DFT results

amorphous InGaZnO4, H atom (neighbours Zn at 1.69 Å (which has 4 O), In at 1.85 Å (5 O); nearest O at 2.54 and 2.55 Å) at interstitial H (charge -1; as H on metal; nearest metals Zn at 1.7 Å, In at 1.8 Å, Ga at 2.9 Å, Zn at 3.0 Å and In at 3.2 Å) by LAK on r2SCAN geometries (remark: such values missed their lab check, which had only other elements; a learned potential made the glass; usually not the lowest form at this charge; includes a lasting rearrangement of the glass) => quadrupole coupling C_Q of ²H 0.077 MHz, field-gradient asymmetry η 0.15
a-InGaZnO (In:Ga:Zn = 4:2:3), H atom (neighbours In at 1.83 Å (which has 5 O), In at 2.09 Å (3 O); nearest O at 2.43 and 2.53 Å) at an O vacancy holding one H (charge -1; as H on metal; the missing O was bonded to 3 In; nearest metals In at 1.4 Å, In at 2.1 Å, In at 2.3 Å, Zn at 2.9 Å and Zn at 3.3 Å) by r²SCAN (remark: such values missed their lab check, which had only other elements; a learned potential made the glass; it may ionize in a larger cell; metals trap two of the electrons, and in HSE06 such forms are almost never as stable as charge +1) => quadrupole coupling C_Q of ²H 0.051 MHz, field-gradient asymmetry η 0.20
amorphous In-Zn mixed oxide with a molar In-to-Zn ratio of 1:3, H atom (of a hydroxyl; nearest O at 1.012 and 1.62 Å; its O has Zn at 1.98 Å (which has 3 O), In at 2.18 Å (5 O), Zn at 2.21 Å (5 O)) at an O vacancy holding two H (charge +2; as one H on metal and a hydroxyl; the missing O was bonded to 1 In and 3 Zn; nearest metals Zn at 1.9 Å, Zn at 1.9 Å, In at 2.4 Å, Zn at 2.5 Å and Zn at 3.0 Å) by LAK on r2SCAN geometries (remark: such values missed their lab check, which had only other elements; a learned potential made the glass) => quadrupole coupling C_Q of ²H 0.168 MHz, field-gradient asymmetry η 0.05
a-InGaZnO (In:Ga:Zn = 1:1:2), H atom (neighbours Zn at 1.69 Å (which has 4 O), Zn at 1.71 Å (3 O); nearest O at 2.67 and 2.69 Å) at an O vacancy holding two H (charge 0; as two H on metals; the missing O was bonded to 1 In and 3 Zn; nearest metals Zn at 1.8 Å, In at 2.1 Å, Zn at 2.1 Å, Zn at 2.6 Å and Zn at 3.5 Å) by r²SCAN (remark: such values missed their lab check, which had only other elements; a learned potential made the glass) => quadrupole coupling C_Q of ²H 0.069 MHz, field-gradient asymmetry η 0.10
amorphous In-Zn oxide (In:Zn = 1:1), H atom (neighbours In at 1.82 Å (which has 5 O), In at 2.04 Å (5 O); nearest O at 2.37 and 2.43 Å) at interstitial H (charge -1; as H on metal; nearest metals In at 1.8 Å, In at 2.0 Å, In at 2.9 Å, In at 2.9 Å and In at 3.0 Å) by HSE06 on r2SCAN geometries (remark: such values missed their lab check, which had only other elements; a learned potential made the glass; usually not the lowest form at this charge) => quadrupole coupling C_Q of ²H 0.044 MHz, field-gradient asymmetry η 0.64
a-InGaZnO (In:Ga:Zn = 4:1:1), H atom (of a hydroxyl; nearest O at 0.980 and 1.79 Å; its O has In at 2.13 Å (which has 5 O), In at 2.37 Å (5 O), In at 2.45 Å (6 O)) at interstitial H (charge -1; as a hydroxyl; nearest metals In at 2.4 Å, Zn at 2.5 Å, In at 2.5 Å, In at 2.8 Å and In at 2.9 Å) by r²SCAN (remark: such values missed their lab check, which had only other elements; a learned potential made the glass; metals trap two of the electrons, and in HSE06 such forms are almost never as stable as charge +1; includes a lasting rearrangement of the glass) => quadrupole coupling C_Q of ²H 0.247 MHz, field-gradient asymmetry η 0.06
a-InGaZnO (In:Ga:Zn = 3:1:1), H atom (of a hydroxyl; nearest O at 0.969 and 2.01 Å; its O has Zn at 1.95 Å (which has 4 O), Zn at 2.03 Å (4 O), In at 2.18 Å (5 O)) at interstitial H (charge -1; as a hydroxyl; nearest metals Zn at 2.3 Å, Zn at 2.5 Å, In at 2.5 Å, In at 2.8 Å and Ga at 3.0 Å) by LAK on r2SCAN geometries (remark: such values missed their lab check, which had only other elements; a learned potential made the glass; metals trap two of the electrons, and in HSE06 such forms are almost never as stable as charge +1; includes a lasting rearrangement of the glass) => quadrupole coupling C_Q of ²H 0.289 MHz, field-gradient asymmetry η 0.02
a-InGaZnO (In:Ga:Zn = 5:1:6), H atom (of a hydroxyl; nearest O at 0.981 and 1.93 Å; its O has In at 2.23 Å (which has 6 O), Zn at 2.29 Å (4 O), In at 2.34 Å (6 O)) at interstitial H (charge -1; as a hydroxyl; nearest metals In at 2.6 Å, In at 2.7 Å, In at 2.7 Å, Zn at 2.8 Å and Ga at 2.9 Å) by LAK on r2SCAN geometries (remark: such values missed their lab check, which had only other elements; a learned potential made the glass; metals trap two of the electrons, and in HSE06 such forms are almost never as stable as charge +1; includes a lasting rearrangement of the glass) => quadrupole coupling C_Q of ²H 0.247 MHz, field-gradient asymmetry η 0.05
amorphous In-Ga-Zn oxide (In:Ga:Zn = 2:2:1), H atom (of a hydroxyl; nearest O at 0.991 and 1.85 Å; its O has Ga at 1.88 Å (which has 4 O), Ga at 1.96 Å (4 O)) at interstitial H (charge +1; as a hydroxyl; nearest metals Ga at 2.4 Å, Ga at 2.4 Å, In at 2.9 Å, In at 3.1 Å and Ga at 3.1 Å) by HSE06 on r2SCAN geometries (remark: such values missed their lab check, which had only other elements; a learned potential made the glass) => quadrupole coupling C_Q of ²H 0.218 MHz, field-gradient asymmetry η 0.10
a-InGaZnO (In:Ga:Zn = 5:1:3), H atom (neighbours Zn at 1.66 Å (which has 4 O), Ga at 1.70 Å (4 O); nearest O at 2.38 and 2.48 Å) at interstitial H (charge -1; as H on metal; nearest metals Zn at 1.7 Å, Ga at 1.7 Å, Zn at 2.8 Å, Zn at 2.9 Å and Ga at 3.1 Å) by r²SCAN (remark: such values missed their lab check, which had only other elements; a learned potential made the glass; usually not the lowest form at this charge; includes a lasting rearrangement of the glass) => quadrupole coupling C_Q of ²H 0.071 MHz, field-gradient asymmetry η 0.33
a-InGaZnO (In:Ga:Zn = 2:1:1), H atom (neighbours In at 1.83 Å (which has 5 O), In at 2.18 Å (5 O), In at 2.44 Å (5 O); nearest O at 2.65 and 2.69 Å) at an O vacancy holding one H (charge +1; as H on metal; the missing O was bonded to 3 In and 1 Zn; nearest metals In at 1.9 Å, In at 2.2 Å, In at 2.3 Å, Ga at 3.5 Å and Zn at 3.5 Å) by LAK on r2SCAN geometries (remark: such values missed their lab check, which had only other elements; a learned potential made the glass; includes a lasting rearrangement of the glass) => quadrupole coupling C_Q of ²H 0.036 MHz, field-gradient asymmetry η 0.57
amorphous In-Zn mixed oxide with a molar In-to-Zn ratio of 5:1, H atom (neighbours In at 1.93 Å (which has 4 O), In at 2.33 Å (5 O); nearest O at 2.63 and 2.73 Å) at interstitial H (charge -1; as H on metal; nearest metals In at 1.9 Å, In at 2.3 Å, Zn at 2.6 Å, Zn at 2.9 Å and In at 3.2 Å) by LAK on r2SCAN geometries (remark: such values missed their lab check, which had only other elements; a learned potential made the glass; usually not the lowest form at this charge) => quadrupole coupling C_Q of ²H 0.028 MHz, field-gradient asymmetry η 0.49
amorphous In2O3, H atom (neighbours In at 1.93 Å (which has 5 O), In at 2.03 Å (6 O); nearest O at 2.53 and 2.59 Å) at interstitial H (charge -1; as H on metal; nearest metals In at 1.9 Å, In at 2.0 Å, In at 2.9 Å, In at 3.0 Å and In at 3.2 Å) by LAK on r2SCAN geometries (remark: such values missed their lab check, which had only other elements; a learned potential made the glass; usually not the lowest form at this charge; the sign means little, as η is near 1) => quadrupole coupling C_Q of ²H -0.026 MHz, field-gradient asymmetry η 0.90
amorphous Ga-Zn mixed oxide with a molar Ga-to-Zn ratio of 1:5, H atom (of a hydroxyl; nearest O at 0.979 and 1.99 Å; its O has Ga at 1.93 Å (which has 4 O), Zn at 2.12 Å (4 O), Zn at 2.37 Å (3 O)) at interstitial H (charge -1; as a hydroxyl; nearest metals Zn at 2.3 Å, Zn at 2.4 Å, Ga at 2.5 Å, Zn at 2.5 Å and Zn at 2.6 Å) by LAK on r2SCAN geometries (remark: such values missed their lab check, which had only other elements; a learned potential made the glass; it may ionize in a larger cell; metals trap two of the electrons, and in HSE06 such forms are almost never as stable as charge +1; includes a lasting rearrangement of the glass) => quadrupole coupling C_Q of ²H 0.249 MHz, field-gradient asymmetry η 0.03
a-InGaZnO (In:Ga:Zn = 1:3:2), H atom (neighbours Ga at 1.55 Å (which has 3 O); nearest O at 2.48 and 2.64 Å) at an O vacancy holding one H (charge -1; as H on metal; the missing O was bonded to 3 Ga; nearest metals Ga at 1.4 Å, In at 2.1 Å, Zn at 2.4 Å, Ga at 3.3 Å and Ga at 3.4 Å) by r²SCAN (remark: such values missed their lab check, which had only other elements; a learned potential made the glass; metals trap two of the electrons, and in HSE06 such forms are almost never as stable as charge +1) => quadrupole coupling C_Q of ²H 0.074 MHz, field-gradient asymmetry η 0.08
amorphous In-Ga-Zn oxide (In:Ga:Zn = 1:3:6), H atom (neighbours Ga at 1.66 Å (which has 3 O), Zn at 1.82 Å (3 O); nearest O at 2.69 and 2.87 Å) at an O vacancy holding one H (charge +1; as H on metal; the missing O was bonded to 1 In, 2 Ga and 1 Zn; nearest metals Ga at 1.8 Å, Zn at 1.9 Å, In at 2.6 Å, Ga at 2.9 Å and Ga at 3.3 Å) by LAK on r2SCAN geometries (remark: such values missed their lab check, which had only other elements; a learned potential made the glass; includes a lasting rearrangement of the glass) => quadrupole coupling C_Q of ²H 0.061 MHz, field-gradient asymmetry η 0.45